Calculated properties

When the P(N) defect in wurtzite aluminum nitride (net magnetization 0 μB (q = +4), 1 μB (q = +3)) is calculated with HISS (remark: it has rearranged away from the named sites; the same atoms are lower as another defect; a lower electronic state was found; an unsure charge correction; one vibration describes it poorly; such barriers missed their lab check, and real ones can be far lower), the activation barrier for capture of an electron at charge +4, Marcus model is 1.66 eV, the height of the crossing point above the initial-state minimum in the configuration coordinate diagram, hole capture at q = +3 is 0.52 eV and the Marcus barrier height for hole trapping at the defect with charge +3 is 0.32 eV.
When the Tc(Ti) defect in rutile titania (P4₂/mnm) (net magnetization 2 μB (q = +1), 3 μB (q = 0)) is calculated with HSE06 (remark: depends on the cell's size; the host also self-traps holes; such barriers missed their lab check, and real ones can be far lower), the Marcus barrier height for hole trapping at the defect with charge 0 is 0.07 eV.
When Ni on Y's site in cubic Y2O3 (Ia-3) (on the Y site with 6 O neighbours at a mean 2.28 Å, net spin 0 μB at charge +1 and 1 μB at charge 0) is calculated with r2SCAN (remark: a lower electronic state was found; such barriers missed their lab check, and real ones can be far lower), the activation barrier for capture of an electron at charge +1, Marcus model is 1.38 eV.
When the Mn(Ti) defect in antiferrodistortive STO (net magnetization 3 μB (q = 0), 4 μB (q = -1)) is calculated with HSE06 (remark: the carrier changes its orbital on the way; depends on the cell's size; may include a distortion of the host itself; such barriers missed their lab check, and real ones can be far lower), the activation barrier for capture of an electron at charge 0, Marcus model is 0.00 eV, the height of the crossing point above the initial-state minimum in the configuration coordinate diagram, hole capture at q = -1 is 0.16 eV and the Marcus barrier height for hole trapping at the defect with charge -1 is 0.10 eV.
We ran HISS on Ge on Si's site next to a vacancy of Si in 4H-SiC (P63mc) (on the quasi-cubic site of Si and the quasi-cubic site of Si, net spin 2 μB at charge -2 and 1 μB at charge -3) (remark: the spin is unsure; the pair isn't bound at some charges; such barriers missed their lab check, and real ones can be far lower) and found that its activation barrier for capture of an electron at charge -2, Marcus model is 0.02 eV.
When a Pt(Si)-Cᵢ pair in silicon-I (spin state with total moment 0 μB for defect charge 0 and 1 μB for defect charge -1, metastable form of the defect at charge 0) is calculated with HISS (remark: the same atoms are lower as another defect; a lower electronic state was found; the carrier changes its orbital on the way; such barriers missed their lab check, and real ones can be far lower), the activation barrier for capture of an electron at charge 0, Marcus model is 0.14 eV and the Marcus barrier height for hole trapping at the defect with charge -1 is 0.00 eV.
When a N(O)-Hᵢ pair in monoclinic IGZO (InGaZnO₄) (P2/m) (cations ordered, O site, first shell of 2 Ga + 2 Zn with mean distance 2.03 Å, m_tot = 1 μB at q = +1 and 0 μB at q = 0, metastable (not lowest-energy) state at q = 0) is calculated with r2SCAN (remark: one charge is never the lowest (negative U); the pair isn't bound at some charges; from an extrapolated curve; such barriers missed their lab check, and real ones can be far lower), the activation barrier for capture of an electron at charge +1, Marcus model is 0.02 eV, the height of the crossing point above the initial-state minimum in the configuration coordinate diagram, hole capture at q = 0 is 0.02 eV and the Marcus barrier height for hole trapping at the defect with charge 0 is 0.03 eV.
We ran r2SCAN on W on Hf's site next to interstitial H in HfZrO4 (Pc) (net spin 0 μB at charge +3 and 1 μB at charge +2) (remark: the pair isn't bound at some charges; such barriers missed their lab check, and real ones can be far lower) and found that its activation barrier for capture of an electron at charge +3, Marcus model is 0.48 eV.